Simulation summary

At the LDA level, an ultrathin sheet of boron nitride (uniaxial ε = +1.2% along the shortest lattice translation) shows an E(ε) − E(0) of 3.062 meV per atom and a uniaxial membrane stress (negative in compression) of 3.323 N/m. At the PBE level, W4NS (I-4m2, no. 119) shows a density of states N(E) averaged over approximately EF ± 0.2 eV of 0.842 states/eV per atom. According to PBE, ordered Rb0.5K0.5Cl (P4/mmm, no. 123) (+1.5% uniaxial deformation along [100]) has a c-axis lattice parameter of 6.546 angstrom, a ρ_calc of 2.291 g cm⁻³, a mean nearest-neighbour distance of 3.273 angstrom, a shortest bond length from K to its first coordination sphere of 3.273 angstrom, a first-shell K bond distance (max.) of 3.290 angstrom and an average strain perpendicular to the loading direction of -0.454 %. Measurements on unstrained Rb0.5K0.5Cl (alloy, rock salt, Fm-3m) find a density of 2.434 g/cm³ (300 K, X-ray density). At the LDA level, Ga2AlPAs2 (P3m1, no. 156) shows an atomic volume of 21.4 Å^3/atom. At the PBEsol level, PbZn2PBi (P4mm, no. 99) (remark: doubtful) shows a density of states N(E) averaged over approximately EF ± 0.2 eV of 0.422 states/eV per atom. According to PBEsol, Cd3SeTe2 (I-4m2) has a unit-cell edge length a of 4.507 angstrom, a c-axis lattice parameter of 18.98 angstrom, a ρ_calc of 5.782 g cm⁻³, a mean nearest-neighbour distance of 2.734 angstrom, a shortest bond length from Cd to its first coordination sphere of 2.670 angstrom and a first-shell Cd bond distance (max.) of 2.798 angstrom. According to PBEsol, SnSi6C3 (Cm, no. 8) has an atomic volume of 13.7 Å^3/atom. At the PBEsol level, ordered Mg0.25Zn0.75O (Pmm2, no. 25) (at 10 gigapascals) (remark: doubtful) shows a hole eff. mass (directional harmonic avg.) of 0.627 mₑ. At the PBE level, lithium zinc phosphide (F-43m, no. 216) (+1% uniaxial deformation along [001]) shows an E(ε) − E(0) of 0.499 meV per atom and a σ (uniaxial, tension positive) of 1.109 GPa. According to PBE, an ultrathin sheet of PbGeCTe has a density of states N(E) averaged over approximately EF ± 0.2 eV of 0.226 states/eV per atom. At the PBE level, ordered AgTa0.5Nb0.5O3 (R-3, no. 148) shows an electron effective mass of 0.46 mₑ. At the PBE level, ordered Sn0.25Si0.75O2 (C2, no. 5) shows an atomic volume of 16.2 Å^3/atom. At the LDA level, Y2Sc5AlN8 (C222) shows a ΔHf of -2.11 eV per atom. According to PBE+D3(BJ), ordered TiS0.5Se0.5Te (P3m1, no. 156) (using the Hf2SSeTe2 cell parameters) has a mean nearest-neighbour distance of 2.634 angstrom. At the r²SCAN level, HfWSi (F-43m, no. 216) shows an atomic volume of 19.4 Å^3/atom. At the PET-OMat-S (machine-learned potential) level, rock-salt lanthanum mononitride (Fm-3m, no. 225) (shear strain of +4.5% between the [110] and [001] directions) shows an E(ε) − E(0) of 7.949 meV per atom and a tangential stress of 3.024 GPa. According to rSCAN, Zr5TiN6 (Pmmm, no. 47) (biaxial ε∥ = -3%, (001) plane) has a density of states N(E) averaged over approximately EF ± 0.4 eV of 0.329 states/eV per atom. According to MACE-MPA-0 (machine-learned potential), FeCoPdNi (Pmm2, no. 25) has a bulk modulus B of 180 GPa. According to PBEsol, AuFeOSe (Cmme, no. 67) has a total magnetic moment per atom of 0.00 μ_B/atom. According to r²SCAN, Tl2ZnHfS4 (C2/m, no. 12) has a ΔHf of -1.05 eV per atom. According to rev-vdW-DF2, WMoS2Te2 (P-6m2) (+3.6% shear strain between [11-20] and [1-100]) has an E(ε) − E(0) of 3.849 meV per atom and a tangential stress of 2.066 GPa. According to PET-OMat-S (machine-learned potential), cadmium monoantimonide (F-43m, no. 216) has a ΔHf of 0.17 eV per atom. Experimentally, CdSb (Pbca) has a formation enthalpy of -15.1 kJ/mol (298 K). At the PBE+D3(BJ) level, TaWS2Te2 (P-6m2) shows a density of states N(E) averaged over approximately EF ± 0.2 eV of 0.612 states/eV per atom. At the PBEsol level, Pb2AlNbO6 (Pmm2, no. 25) (using the Pb2TiNbO6 cell parameters) shows a mean nearest-neighbour distance of 2.048 angstrom and a mean Al-site bond distance (CN = 6) of 1.991 angstrom.